CdInSbTe in R3m, (01-15) surface by r2SCAN meta-GGA (remark: may be polar) -> surface energy per unit area 0.49 J/m²
Sr2Pd2Sn in Fdd2, #43 by r2SCAN meta-GGA -> net magnetic moment μ 0.00 μ_B/atom